Within PBEsol, Cu2Ag3V [P4/mmm, tetragonal] (remark: not the ground state; doubtful) is found to have a density of states within about 0.2 eV of the Fermi energy of 0.647 states/eV per atom, a G_Hill of 51.30 GPa, a VRH Young's modulus of 138.0 GPa, a C11 of 251.0 GPa, a C12 of 83.59 GPa and a C13 of 121.3 GPa.

Within PBEsol, Co3Cr [Pm-3m, cubic] is found to have a density of states within about 0.2 eV of the Fermi energy of 1.457 states/eV per atom and a mean Fermi speed of 2.060 10⁵ m/s.

Within HSE06, HfTaAl [Ima2] (on the lattice of HfTaGa) is found to have a density of states within about 0.2 eV of the Fermi energy of 0.319 states/eV per atom.

Within PBEsol, Ga3ZnCa [I-4m2, tetragonal] is found to have a density of states within about 0.2 eV of the Fermi energy of 0.199 states/eV per atom, a G_Hill of 39.09 GPa, a VRH Young's modulus of 97.31 GPa, a C11 of 103.3 GPa, a C12 of 38.64 GPa and a C13 of 36.65 GPa.

Within rev-vdW-DF2, Ba5In [P4/mmm] (+2.4% biaxial strain in the (100) plane) is found to have a density of states within about 0.2 eV of the Fermi energy of 1.476 states/eV per atom.

Within PBEsol, HfAu5 [P-62m] is found to have a density of states within about 0.2 eV of the Fermi energy of 0.501 states/eV per atom, a G_Hill of 38.43 GPa, a VRH Young's modulus of 107.3 GPa, a C11 of 253.6 GPa, a C12 of 162.9 GPa and a C13 of 123.0 GPa.

WZn2CuAs4 [I-42m, tetragonal] was studied in LDA, where its density of states within about 0.2 eV of the Fermi energy equals 0.518 states/eV per atom.

Within r2SCAN+rVV10, Ni6NbGe [P-6m2, hexagonal] is found to have a density of states within about 0.2 eV of the Fermi energy of 0.415 states/eV per atom.

Within optB88-vdW, AlNbTiC [P-3m1, trigonal] is found to have a density of states within about 0.2 eV of the Fermi energy of 0.320 states/eV per atom.

Within vdW-DF3-opt2, ZnCu3 [I4/mmm, tetragonal] is found to have a density of states within about 0.2 eV of the Fermi energy of 0.287 states/eV per atom and a mean Fermi speed of 11.46 10⁵ m/s.

Mo2Si [I4/mcm, tetragonal] (under +3.6% shear between [100] and [001]) was studied in HSE06, where its density of states within about 0.2 eV of the Fermi energy equals 0.581 states/eV per atom, its ΔE vs. the undeformed cell equals 8.342 meV atom⁻¹ and its σ_shear equals 5.459 GPa.

Within PBEsol, Ta2NbGe2Si4 [C222, orthorhombic] is found to have a density of states within about 0.2 eV of the Fermi energy of 0.377 states/eV per atom, a G_Hill of 140.2 GPa, a VRH Young's modulus of 335.2 GPa, a Voigt-Reuss-Hill Poisson ratio ν_VRH of 0.195, a polycrystalline P-wave velocity of 6.461 km s⁻¹ and a polycrystalline shear wave velocity of 3.976 km s⁻¹.

GaRh2CaSi [I4mm, tetragonal] (at 10 GPa) was studied in HISS+SOC, where its density of states within about 0.2 eV of the Fermi energy equals 0.280 states/eV per atom.

Within r2SCAN, Sn2Pd2CuAg3 [Amm2, orthorhombic] is found to have a density of states within about 0.2 eV of the Fermi energy of 0.335 states/eV per atom.

Within LDA+SOC, In5RuY [P4/mmm, tetragonal] is found to have a density of states within about 0.2 eV of the Fermi energy of 0.405 states/eV per atom.

Ru4WTi3 [P4/mmm, tetragonal] was studied in r2SCAN+SOC, where its density of states within about 0.2 eV of the Fermi energy equals 0.526 states/eV per atom.